monoclinic La₈AgSn₂ in C2/m, monoclinic was studied in r2SCAN, where its lattice constant a equals 20.27 Å, its lattice constant b equals 5.369 Å, its lattice constant c equals 7.045 Å, its density equals 6.595 g/cm³, its mean distance to the nearest neighbour equals 3.241 Å and its β of the conventional cell equals 106.9 °. An In_Al center in cubic UNi₄Al in F4̄3m, cubic (sublattice concentration 1/4) was studied in MS1 (remark: doubtful: the run may have ended in a false, metastable or unconverged electronic or spin state), where its substitution energy equals 0.83 eV. Within MACE-MPA-0 (machine-learned potential), monoclinic Ba₃SrCu₂As₂O₂ in Pm, monoclinic is found to have a formation energy of -1.44 eV/atom. Within HSE06, a Pt_Ir center in rhombohedral RuIrNi₂Al₄ in R3̄m, rhombohedral (sublattice concentration 1/4) is found to have a density of states within about 0.4 eV of the Fermi level of 0.385 states/eV per atom. An In_Y⁰ center (13-fold site) in hexagonal Y₆RuIn₂ in P6̄2m, hexagonal (periodic cell with 54 atoms) was studied in r2SCAN, where its density of states within about 0.4 eV of the Fermi level equals 1.001 states/eV per atom. tetragonal Y₃ScIn₄(110) in P4/mmm, tetragonal (12.9 Å thick film) was studied in HSE12s, where its density of states within about 0.2 eV of the Fermi level equals 0.585 states/eV per atom. A V_Cl⁰ center in orthorhombic Y₃O₄Cl in Cmcm, orthorhombic (periodic cell with 32 atoms) was studied in vdW-DF-C09 (remark: doubtful: the run may have ended in a false, metastable or unconverged electronic or spin state), where its net spin moment of the cell equals 0.000 μB and its largest spin moment on one atom equals 0.000 μB. Within HSE06, a V_Se⁰ center (next to 2 Cr and 1 Sn) in monoclinic Sn₂Cr₃Se₈ in C2/m, monoclinic (periodic cell with 26 atoms) is found to have a net spin moment of the cell of 18.43 μB and a largest spin moment on one atom of 3.508 μB.